Relaxed structures from a DFT study of Ni on Ge's site at the 90° Shockley partial in Ge (Fd-3m)

They can include metastable forms and reference structures, such as a clean host or a free molecule. Learned potentials proposed many of the starting structures, and made any amorphous part.

The defect in the dipole's cell (Ge575Ni), relaxed in r2SCAN:
576
Lattice="19.6666 -19.7399 -0.006 21.9507 19.7399 -0.0039 0 0 16.0607" pbc="T T T"
Ge 24.106 -13.556 0.039
Ge 19.5 -12.732 0.04
Ge 26.374 -12.687 0.024
Ge 12.456 -10.279 0.041
Ge 19.468 -10.271 -0.006
Ge 14.796 -9.446 0.003
Ge 27.412 9.46 0
Ge 29.752 10.293 0.038
Ge 22.703 12.75 0.033
Ge 18.086 13.585 0.024
Ge 25.016 13.571 0.048
Ge 21.936 -16.853 0.105
Ge 17.29 -16.013 0.102
Ge 17.188 -13.553 0.055
Ge 7.797 -6.943 0.06
Ge 10.13 -6.04 0.053
Ge 10.116 -3.517 0.074
Ge 33.189 -2.977 0.092
Ge 5.265 -2.867 0.118
Ge 36.933 2.89 0.124
Ge 9.04 3.031 0.114
Ge 32.084 3.542 0.096
Ge 4.539 3.73 0.103
Ge 32.074 6.06 0.063
Ge 34.409 6.957 0.06
Ge 17.955 16.034 0.087
Ge 24.906 16.032 0.095
Ge 20.237 16.875 0.091
Ge 39.624 -0.404 0.205
Ge 2.583 0.425 0.209
Ge 4.937 -0.406 0.272
Ge 37.274 0.434 0.285
Ge 9.486 0.652 0.549
Ge 32.72 -0.619 0.612
Ge 30.342 -0.639 1.519
Ge 11.864 0.669 1.488
Ge 29.905 -3.027 1.847
Ge 16.453 -0.414 1.758
Ge 23.405 -0.404 1.823
Ge 18.815 0.414 1.819
Ge 25.763 0.423 1.765
Ge 29.777 -10.224 1.926
Ge 32.085 -7.084 1.91
Ge 25.235 -6.987 1.932
Ge 20.672 -6.16 1.936
Ge 27.535 -6.183 1.905
Ge 20.791 -3.698 1.891
Ge 27.599 -3.745 1.869
Ge 13.733 -3.628 1.898
Ge 16.139 -2.863 1.889
Ge 23.128 -2.858 1.874
Ge 19.102 2.866 1.879
Ge 26.077 2.874 1.891
Ge 12.308 3.051 1.858
Ge 28.479 3.644 1.904
Ge 21.435 3.71 1.894
Ge 14.621 3.757 1.868
Ge 14.677 6.199 1.905
Ge 21.543 6.172 1.935
Ge 16.971 7.017 1.918
Ge 23.872 6.999 1.95
Ge 10.12 7.101 1.929
Ge 16.985 9.472 1.947
Ge 12.432 10.241 1.926
Ge 22.957 -12.73 2.04
Ge 15.974 -10.269 2.015
Ge 22.92 -10.274 1.991
Ge 18.304 -9.451 1.996
Ge 25.211 -9.432 1.975
Ge 18.34 -6.986 1.95
Ge 11.304 -6.91 2.049
Ge 34.352 -6.227 2.008
Ge 13.665 -6.113 1.96
Ge 28.544 6.128 1.963
Ge 7.85 6.256 2.043
Ge 23.904 9.465 1.993
Ge 19.283 10.293 1.981
Ge 26.233 10.284 2.011
Ge 19.238 12.748 2.028
Ge 21.533 13.576 2.044
Ge 18.479 -16.846 2.118
Ge 20.77 -16.017 2.105
Ge 13.671 -13.58 2.079
Ge 20.664 -13.56 2.054
Ge 15.998 -12.742 2.057
Ge 11.289 -9.42 2.051
Ge 6.582 -6.144 2.073
Ge 34.296 -3.796 2.096
Ge 6.496 -3.669 2.114
Ge 36.516 -2.876 2.121
Ge 8.819 -2.768 2.122
Ge 33.384 2.784 2.141
Ge 5.686 2.896 2.121
Ge 35.702 3.687 2.118
Ge 7.909 3.825 2.11
Ge 30.902 6.928 2.057
Ge 30.918 9.436 2.05
Ge 26.206 12.757 2.05
Ge 21.412 16.031 2.095
Ge 23.709 16.86 2.107
Ge 1.469 -0.415 2.21
Ge 40.74 0.43 2.207
Ge 36.161 -0.424 2.313
Ge 6.047 0.444 2.304
Ge 8.428 -0.324 2.486
Ge 33.783 0.348 2.537
Ge 12.931 -0.311 3.571
Ge 29.278 0.329 3.593
Ge 15.332 0.425 3.74
Ge 19.934 -0.416 3.836
Ge 26.883 -0.411 3.75
Ge 22.287 0.428 3.838
Ge 28.63 -9.444 3.936
Ge 21.81 -6.985 3.95
Ge 28.634 -7.025 3.916
Ge 30.947 -6.321 3.909
Ge 24.12 -6.146 3.935
Ge 30.95 -3.918 3.875
Ge 17.293 -3.697 3.902
Ge 24.227 -3.687 3.893
Ge 19.657 -2.872 3.898
Ge 26.542 -2.858 3.866
Ge 12.559 -2.761 3.896
Ge 29.649 2.778 3.905
Ge 15.671 2.872 3.867
Ge 22.567 2.884 3.899
Ge 17.988 3.7 3.885
Ge 24.927 3.708 3.905
Ge 11.258 3.93 3.892
Ge 18.089 6.162 3.92
Ge 11.261 6.332 3.924
Ge 13.576 7.034 3.919
Ge 20.4 6.998 3.945
Ge 13.576 9.453 3.934
Ge 26.371 -12.69 4.04
Ge 19.465 -10.274 4.009
Ge 26.34 -10.256 3.987
Ge 14.797 -9.447 4.018
Ge 21.776 -9.445 3.993
Ge 14.828 -6.962 3.973
Ge 17.184 -6.163 3.953
Ge 25.028 6.176 3.954
Ge 27.381 6.977 3.974
Ge 20.427 9.459 3.986
Ge 27.41 9.461 4.016
Ge 15.865 10.266 3.972
Ge 22.738 10.286 4.003
Ge 15.833 12.7 4.011
Ge 22.701 12.749 4.048
Ge 18.098 13.569 4.047
Ge 21.933 -16.857 4.121
Ge 17.288 -16.019 4.119
Ge 17.186 -13.558 4.071
Ge 24.104 -13.559 4.054
Ge 19.497 -12.736 4.056
Ge 12.456 -10.28 4.058
Ge 7.796 -6.943 4.077
Ge 10.129 -6.04 4.069
Ge 10.116 -3.517 4.089
Ge 33.162 -3.009 4.116
Ge 5.257 -2.869 4.134
Ge 36.932 2.879 4.139
Ge 9.039 3.027 4.129
Ge 32.089 3.529 4.108
Ge 4.537 3.728 4.118
Ge 32.077 6.052 4.077
Ge 34.41 6.955 4.078
Ge 29.751 10.292 4.056
Ge 25.014 13.569 4.063
Ge 18 16.019 4.119
Ge 24.894 16.029 4.114
Ge 20.265 16.867 4.123
Ge 39.626 -0.412 4.22
Ge 2.58 0.422 4.226
Ge 4.935 -0.408 4.288
Ge 37.274 0.42 4.295
Ge 32.728 -0.638 4.604
Ge 9.485 0.649 4.565
Ge 30.348 -0.65 5.52
Ge 11.863 0.665 5.503
Ge 16.452 -0.413 5.775
Ge 23.409 -0.402 5.841
Ge 18.814 0.419 5.837
Ge 25.769 0.426 5.785
Ge 29.775 -10.229 5.94
Ge 32.085 -7.095 5.926
Ge 25.232 -6.99 5.947
Ge 27.531 -6.186 5.919
Ge 20.788 -3.698 5.914
Ge 27.589 -3.747 5.883
Ge 13.732 -3.628 5.913
Ge 29.896 -3.035 5.853
Ge 16.139 -2.863 5.903
Ge 23.125 -2.855 5.903
Ge 19.099 2.874 5.895
Ge 26.077 2.876 5.908
Ge 12.307 3.046 5.874
Ge 28.478 3.645 5.918
Ge 21.434 3.711 5.91
Ge 14.62 3.75 5.884
Ge 14.678 6.189 5.921
Ge 16.98 6.987 5.937
Ge 10.119 7.097 5.944
Ge 12.431 10.231 5.94
Ge 15.973 -10.272 6.03
Ge 22.917 -10.277 6.006
Ge 18.303 -9.454 6.012
Ge 25.208 -9.435 5.989
Ge 18.339 -6.987 5.967
Ge 34.358 -6.257 6.018
Ge 20.671 -6.16 5.954
Ge 13.664 -6.114 5.976
Ge 28.543 6.128 5.978
Ge 21.54 6.174 5.952
Ge 23.871 6.999 5.966
Ge 17.002 9.428 5.97
Ge 23.901 9.465 6.009
Ge 19.287 10.283 6.001
Ge 26.231 10.283 6.027
Ge 19.249 12.739 6.048
Ge 18.476 -16.852 6.136
Ge 20.767 -16.02 6.121
Ge 13.67 -13.591 6.095
Ge 20.661 -13.563 6.07
Ge 15.995 -12.746 6.073
Ge 22.954 -12.733 6.055
Ge 11.288 -9.422 6.066
Ge 11.303 -6.911 6.064
Ge 6.58 -6.143 6.088
Ge 34.297 -3.829 6.095
Ge 6.496 -3.669 6.127
Ge 36.512 -2.894 6.132
Ge 8.819 -2.768 6.136
Ge 5.686 2.894 6.136
Ge 35.7 3.672 6.136
Ge 7.908 3.822 6.125
Ge 7.849 6.253 6.058
Ge 30.905 6.916 6.073
Ge 30.919 9.429 6.066
Ge 26.204 12.756 6.067
Ge 21.538 13.571 6.064
Ge 21.406 16.025 6.134
Ge 23.703 16.856 6.138
Ge 1.464 -0.418 6.228
Ge 40.734 0.424 6.225
Ge 33.383 2.764 6.157
Ge 36.166 -0.442 6.323
Ge 6.046 0.443 6.319
Ge 8.427 -0.325 6.502
Ge 33.793 0.323 6.543
Ge 12.93 -0.312 7.587
Ge 29.296 0.329 7.603
Ge 26.899 -0.412 7.764
Ge 15.33 0.425 7.757
Ge 28.629 -9.447 7.949
Ge 28.637 -7.029 7.926
Ge 30.951 -6.326 7.925
Ge 30.953 -3.922 7.875
Ge 17.289 -3.697 7.919
Ge 24.242 -3.686 7.917
Ge 19.651 -2.87 7.915
Ge 26.567 -2.858 7.894
Ge 12.559 -2.761 7.912
Ge 19.937 -0.414 7.853
Ge 22.294 0.43 7.857
Ge 29.652 2.777 7.916
Ge 15.67 2.871 7.885
Ge 22.568 2.885 7.916
Ge 17.988 3.7 7.909
Ge 24.929 3.708 7.923
Ge 11.256 3.928 7.907
Ge 11.26 6.328 7.939
Ge 13.575 7.026 7.933
Ge 13.577 9.442 7.946
Ge 19.465 -10.276 8.025
Ge 26.34 -10.258 8
Ge 14.795 -9.45 8.033
Ge 21.778 -9.446 8.01
Ge 14.827 -6.964 7.988
Ge 21.811 -6.985 7.966
Ge 17.182 -6.164 7.969
Ge 24.124 -6.145 7.951
Ge 18.089 6.16 7.95
Ge 25.028 6.175 7.97
Ge 20.399 6.997 7.964
Ge 27.382 6.975 7.991
Ge 20.428 9.457 8.008
Ge 27.41 9.46 8.031
Ge 15.872 10.235 7.979
Ge 22.739 10.285 8.022
Ge 15.849 12.656 8.001
Ge 21.935 -16.856 8.136
Ge 17.282 -16.025 8.135
Ge 17.183 -13.563 8.086
Ge 24.104 -13.56 8.069
Ge 19.496 -12.738 8.072
Ge 26.371 -12.692 8.054
Ge 12.455 -10.284 8.072
Ge 7.795 -6.942 8.09
Ge 10.129 -6.04 8.084
Ge 10.116 -3.517 8.104
Ge 33.183 -3.058 8.126
Ge 5.265 -2.868 8.15
Ge 9.037 3.025 8.144
Ge 32.093 3.503 8.132
Ge 4.537 3.727 8.133
Ge 32.079 6.036 8.096
Ge 34.407 6.949 8.091
Ge 29.75 10.293 8.069
Ge 22.702 12.747 8.069
Ge 18.097 13.561 8.061
Ge 25.014 13.569 8.081
Ge 24.907 16.029 8.13
Ge 39.615 -0.417 8.239
Ge 2.58 0.422 8.24
Ge 36.927 2.862 8.158
Ge 17.934 16.008 8.164
Ge 20.219 16.857 8.157
Ge 4.935 -0.408 8.303
Ge 37.262 0.4 8.317
Ge 32.763 -0.682 8.619
Ge 9.485 0.648 8.58
Ge 30.377 -0.656 9.519
Ge 11.863 0.666 9.519
Ge 16.451 -0.413 9.79
Ge 25.79 0.421 9.805
Ge 32.088 -7.125 9.935
Ge 27.54 -6.184 9.93
Ge 27.624 -3.751 9.913
Ge 20.787 -3.699 9.927
Ge 13.731 -3.628 9.928
Ge 29.95 -3.035 9.876
Ge 16.136 -2.863 9.919
Ge 23.124 -2.857 9.917
Ge 23.421 -0.405 9.859
Ge 18.813 0.416 9.853
Ge 19.1 2.87 9.914
Ge 26.083 2.873 9.925
Ge 12.307 3.048 9.89
Ge 28.485 3.637 9.937
Ge 21.434 3.711 9.927
Ge 14.62 3.754 9.901
Ge 14.677 6.194 9.94
Ge 15.967 -10.28 10.045
Ge 22.922 -10.275 10.022
Ge 29.769 -10.239 9.953
Ge 18.299 -9.459 10.027
Ge 25.215 -9.432 10.005
Ge 18.336 -6.991 9.981
Ge 25.236 -6.988 9.963
Ge 34.371 -6.316 9.99
Ge 20.669 -6.162 9.969
Ge 13.664 -6.113 9.991
Ge 28.546 6.123 9.994
Ge 21.541 6.174 9.968
Ge 16.975 7.004 9.965
Ge 23.871 6.999 9.982
Ge 10.115 7.089 9.959
Ge 16.992 9.451 10.004
Ge 23.903 9.465 10.026
Ge 12.422 10.209 9.951
Ge 19.284 10.289 10.02
Ge 26.232 10.283 10.043
Ge 18.479 -16.849 10.148
Ge 20.77 -16.018 10.135
Ge 13.656 -13.608 10.108
Ge 20.664 -13.561 10.085
Ge 15.986 -12.759 10.087
Ge 22.957 -12.73 10.07
Ge 11.288 -9.421 10.079
Ge 11.303 -6.91 10.079
Ge 6.582 -6.144 10.103
Ge 6.499 -3.669 10.143
Ge 35.679 3.645 10.148
Ge 7.906 3.82 10.141
Ge 7.846 6.25 10.073
Ge 30.904 6.923 10.081
Ge 30.918 9.434 10.077
Ge 19.239 12.744 10.071
Ge 26.206 12.756 10.083
Ge 21.533 13.572 10.082
Ge 21.418 16.028 10.137
Ge 23.712 16.86 10.144
Ge 34.116 -3.939 10.194
Ge 36.38 -2.935 10.189
Ge 8.821 -2.768 10.152
Ge 1.465 -0.415 10.242
Ge 40.734 0.427 10.236
Ge 33.366 2.692 10.192
Ge 5.684 2.893 10.152
Ge 36.154 -0.47 10.347
Ge 6.046 0.442 10.334
Ge 8.427 -0.325 10.518
Ge 33.777 0.2 10.631
Ge 12.93 -0.311 11.602
Ge 29.345 0.312 11.624
Ge 31.215 -3.83 11.846
Ge 26.929 -0.424 11.783
Ge 15.33 0.425 11.772
Ge 28.67 -6.987 11.937
Ge 30.994 -6.248 11.915
Ge 17.289 -3.697 11.933
Ge 24.243 -3.687 11.927
Ge 19.651 -2.872 11.929
Ge 26.57 -2.87 11.909
Ge 12.559 -2.761 11.928
Ge 19.936 -0.417 11.866
Ge 22.292 0.429 11.867
Ge 29.658 2.77 11.939
Ge 15.67 2.872 11.9
Ge 22.569 2.884 11.93
Ge 17.988 3.7 11.925
Ge 24.93 3.708 11.936
Ge 11.257 3.932 11.923
Ge 19.465 -10.274 12.039
Ge 26.358 -10.237 12.016
Ge 14.796 -9.447 12.047
Ge 21.778 -9.445 12.024
Ge 28.654 -9.416 11.962
Ge 14.828 -6.962 12.002
Ge 21.813 -6.984 11.98
Ge 17.182 -6.164 11.984
Ge 24.126 -6.145 11.966
Ni 33.278 -2.861 12.009
Ge 18.089 6.161 11.966
Ge 25.029 6.176 11.984
Ge 11.261 6.333 11.955
Ge 13.576 7.036 11.952
Ge 20.4 6.998 11.98
Ge 27.383 6.975 12.004
Ge 13.575 9.455 11.966
Ge 20.428 9.459 12.023
Ge 27.411 9.46 12.046
Ge 15.858 10.282 12.017
Ge 22.739 10.287 12.038
Ge 17.286 -16.02 12.146
Ge 17.184 -13.559 12.101
Ge 24.112 -13.55 12.084
Ge 19.497 -12.736 12.085
Ge 26.381 -12.677 12.069
Ge 12.457 -10.28 12.085
Ge 7.796 -6.943 12.105
Ge 10.13 -6.04 12.099
Ge 10.117 -3.517 12.119
Ge 32.088 3.533 12.13
Ge 4.542 3.734 12.148
Ge 32.079 6.055 12.1
Ge 34.41 6.955 12.105
Ge 29.751 10.292 12.083
Ge 15.809 12.722 12.054
Ge 22.703 12.749 12.082
Ge 18.083 13.574 12.083
Ge 25.015 13.57 12.095
Ge 17.964 16.027 12.146
Ge 24.905 16.031 12.143
Ge 20.242 16.871 12.146
Ge 21.938 -16.85 12.151
Ge 5.264 -2.868 12.165
Ge 36.93 2.874 12.161
Ge 9.039 3.028 12.16
Ge 4.936 -0.407 12.319
Ge 39.621 -0.408 12.254
Ge 2.583 0.427 12.254
Ge 37.268 0.415 12.319
Ge 9.486 0.65 12.595
Ge 32.742 -0.823 12.835
Ge 11.863 0.667 13.534
Ge 30.343 -0.667 13.603
Ge 29.993 -3.072 13.843
Ge 16.452 -0.414 13.804
Ge 25.784 0.421 13.805
Ge 32.087 -7.066 13.942
Ge 27.542 -6.195 13.947
Ge 27.66 -3.769 13.896
Ge 20.788 -3.699 13.94
Ge 13.731 -3.628 13.943
Ge 16.137 -2.863 13.934
Ge 23.124 -2.857 13.927
Ge 23.417 -0.405 13.865
Ge 18.813 0.416 13.866
Ge 19.101 2.869 13.927
Ge 26.081 2.873 13.937
Ge 12.307 3.049 13.905
Ge 28.481 3.64 13.948
Ge 21.434 3.711 13.94
Ge 14.62 3.755 13.916
Ge 22.921 -10.276 14.035
Ge 29.781 -10.215 13.97
Ge 18.305 -9.451 14.042
Ge 25.213 -9.435 14.019
Ge 18.34 -6.986 13.996
Ge 25.239 -6.993 13.975
Ge 20.672 -6.16 13.983
Ge 13.664 -6.114 14.005
Ge 34.309 -6.102 14.007
Ge 34.156 -3.608 13.988
Ge 28.545 6.126 14.007
Ge 14.677 6.195 13.955
Ge 21.542 6.173 13.982
Ge 16.974 7.005 13.977
Ge 23.872 7 13.996
Ge 10.123 7.108 13.973
Ge 16.99 9.454 14.014
Ge 23.904 9.466 14.039
Ge 12.434 10.255 13.967
Ge 19.283 10.291 14.034
Ge 20.769 -16.016 14.15
Ge 13.673 -13.58 14.122
Ge 20.663 -13.56 14.099
Ge 15.998 -12.74 14.102
Ge 22.957 -12.731 14.085
Ge 15.974 -10.268 14.06
Ge 11.289 -9.421 14.094
Ge 11.304 -6.911 14.094
Ge 6.583 -6.144 14.118
Ge 36.466 -2.845 14.135
Ge 7.853 6.261 14.088
Ge 30.905 6.922 14.096
Ge 30.919 9.433 14.093
Ge 26.234 10.283 14.057
Ge 19.24 12.747 14.078
Ge 26.207 12.757 14.097
Ge 21.534 13.576 14.094
Ge 21.413 16.033 14.144
Ge 18.478 -16.845 14.162
Ge 6.5 -3.669 14.158
Ge 8.821 -2.767 14.167
Ge 33.375 2.817 14.185
Ge 5.688 2.899 14.167
Ge 35.705 3.686 14.158
Ge 7.911 3.828 14.155
Ge 23.71 16.862 14.157
Ge 1.468 -0.413 14.256
Ge 6.048 0.446 14.349
Ge 40.738 0.433 14.251
Ge 36.157 -0.398 14.363
Ge 8.428 -0.324 14.533
Ge 33.773 0.402 14.617
Ge 12.93 -0.311 15.617
Ge 29.27 0.324 15.647
Ge 26.882 -0.421 15.798
Ge 15.33 0.425 15.787
Ge 30.972 -3.901 15.927
Ge 17.289 -3.697 15.948
Ge 24.252 -3.687 15.929
Ge 19.651 -2.872 15.942
Ge 26.581 -2.873 15.893
Ge 12.559 -2.761 15.943
Ge 19.937 -0.418 15.878
Ge 22.292 0.429 15.879
Ge 15.671 2.872 15.914
Ge 22.569 2.884 15.944
Ge 17.988 3.699 15.938
Ge 24.929 3.708 15.949
Ge 11.258 3.936 15.937
Ge 26.345 -10.252 16.033
Ge 21.78 -9.443 16.038
Ge 28.635 -9.438 15.982
Ge 14.828 -6.962 16.018
Ge 21.815 -6.983 15.994
Ge 28.643 -7.02 15.963
Ge 30.956 -6.306 15.95
Ge 17.183 -6.163 15.998
Ge 24.128 -6.145 15.978
Ge 29.648 2.775 15.951
Ge 18.089 6.16 15.977
Ge 25.03 6.175 15.998
Ge 11.262 6.339 15.969
Ge 13.576 7.045 15.964
Ge 20.4 6.998 15.993
Ge 27.383 6.976 16.018
Ge 13.574 9.467 15.976
Ge 20.429 9.459 16.034
Ge 15.847 10.317 16
Ge 15.8 12.774 16.025
Ge 22.74 10.287 16.051
